Computed values

According to optB86b-vdW, Mg<sub>2</sub>Y<sub>3</sub>Zn (P-3m1, no. 164) has a formation energy per atom of -0.2 eV/atom.
At the RPA@r2SCAN level, ScB3N4 (Pm) shows a formation energy per atom of -1.0 eV/atom.
According to PET-OMAD-S (machine-learned potential), Ti<sub>6</sub>ZnTe<sub>2</sub> (P-62m, no. 189) has a formation energy per atom of -0.4 eV/atom.
According to MACE-MPA-0 (machine-learned potential), HfNi<sub>2</sub>P<sub>2</sub> (P-3m1, no. 164) has a formation energy per atom of -0.9 eV/atom.
According to r2SCAN, Sc<sub>2</sub>AgIn (Fm-3m, no. 225) has a formation energy per atom of -0.4 eV/atom.
According to r2SCAN+D3(BJ)-ATM+SOC, ThCs2Br2I4 (C2/m) has a formation energy per atom of -2.0 eV/atom.
At the PET-OMat-S (machine-learned potential) level, Pd5In (R32) shows a formation energy per atom of -0.3 eV/atom.
At the PBEsol+D3 level, AgAuAlAsS<sub>4</sub> (P1, no. 1) (remark: doubtful: it includes the strain energy of another functional's geometry) shows a formation energy per atom of -0.4 eV/atom.